Simulation summary

zirconium silicide ZrSi2 (space group Cmcm, #63), diffusion of interstitial argon, minimum-energy state with Ar replacing and expelling an Si atom, at the highest saddle for diffusion within the (010) plane, 2 Zr and 6 Si around Ar, displaced host Si; r²SCAN; Bader charge on Ar -0.21 e; Ar Bader volume 16.8 Å^3
Ta3N5 (amorphous), one Ar atom, site of lowest insertion energy in one supercell, nearest atom of the unperturbed glass 0.3 Å from its center, tightest contact Ar–Ta 2.81 Å, thermal motion neglected; r2SCAN+rVV10 (remark: a learned potential made the glass; bonds of the glass change); Bader charge on Ar -0.04 e; greatest distance moved by any atom of the glass 2.70 Å; host strain energy 1.49 eV; residual strain energy E_strain after removing the gas 1.37 eV
La2Si2O7 (amorphous), one Ar atom, guest at the saddle point, in the migration bottleneck of one glass model, centred 1.72 Å from the nearest atom before gas insertion, tightest contact Ar to O 2.69 Å; r2SCAN+rVV10 (remark: a learned potential made the glass; bonds of the glass change; what the saddle joins is unconfirmed; the top is approximate, as no saddle converged); Bader charge on Ar -0.02 e; greatest distance moved by any atom of the glass 1.48 Å; host strain energy 2.02 eV
amorphous MgAl2O4, one Ar atom, at one cell's lowest site, centred 2.45 Å from the nearest atom of the undisturbed glass, closest contact Ar to Al 2.56 Å, at rest; r2SCAN+rVV10 (remark: a learned potential made the glass); Bader charge on Ar -0.09 e; greatest distance moved by any atom of the glass 0.23 Å; host strain energy 0.31 eV